Calculated properties

kesterite Ag2ZnSiSe4(1 0 0) surface, 9.0 Å film by optB88-vdW (remark: doubtful: it includes the strain energy of another functional's geometry) -> surface energy 0.59 J m-2
tetragonal SnSiO4(1 0 0) surface (space group P-42_1m, tetragonal), 6.7 Å film by MACE-MPA-0+D3(BJ) (machine-learned potential) -> surface energy 1.27 J m-2
hexagonal YPdAl (space group P-62m), (10-10) surface, 6.2 Å film by PET-MAD-S 1.6 (machine-learned potential) -> surface energy 1.49 J m-2
orthorhombic Pd2SnGe(1 0 0) surface (space group Pmn2_1, orthorhombic), 5.3 Å film by LDA -> surface energy 1.33 J m-2
tetragonal FeGa3 (iron trigallide) (space group P4_2/mnm, tetragonal), (1 0 0) facet, 6.2 Å film by PET-OMat-S+D3(BJ) (machine-learned potential) -> surface energy 1.84 J m-2
tetragonal Co2NiSi6(1 0 0) surface (space group I4/mmm, tetragonal), 5.6 Å film by r2SCAN+rVV10 (remark: doubtful: it includes the strain energy of another functional's geometry) -> surface energy 2.05 J m-2
CoAu3Cu2Sn6 (space group P-3m1), (10-10) surface, 3.6 Å film by vdW-DF-cx (remark: doubtful: it includes the strain energy of another functional's geometry) -> surface energy 1.01 J m-2
cubic NbCoPb(1 1 0) surface (space group F-43m, cubic), 6.3 Å film by MACE-MPA-0 (machine-learned potential) -> surface energy 1.47 J m-2
γ-copper(I) bromide(1 1 0) surface, 6.1 Å film by r2SCAN -> surface energy 0.03 J m-2
PbCl2-type barium chloride(0 1 0) surface, 7.0 Å film by rSCAN (remark: doubtful: it includes the strain energy of another functional's geometry) -> surface energy 0.36 J m-2
CdHg2Te3 (space group Imm2), (010) surface, 13.8 Å film by PBEsol (remark: doubtful: the reference from which the result counts may be unsound) -> surface energy 0.18 J m-2
θ-aluminum oxide(1 0 0) surface, 22.9 Å film by PBEsol -> surface energy 0.76 J m-2; vs measured: Al2O3 (phase not stated): mean surface energy 0.905 J/m² (polycrystal)
orthorhombic TiNbO4(1 0 0) surface (space group Imm2, orthorhombic), 7.8 Å film by LDA (remark: doubtful: it includes the strain energy of another functional's geometry) -> surface energy 0.73 J m-2
delta′-dititanium nitride(1 0 0) surface, 4.1 Å film by PBEsol -> surface energy 2.04 J m-2
face-centered cubic cobalt(1 1 0) surface, 11.2 Å film by PBE -> surface energy 2.46 J m-2; vs measured: Co (Fm-3m): mean surface energy 2.282 J/m² (high temperature, near melting point)
Rh2S3 (space group R-3c), (0001) surface, 5.3 Å film by PBEsol (remark: doubtful: it includes the strain energy of another functional's geometry) -> surface energy 1.16 J m-2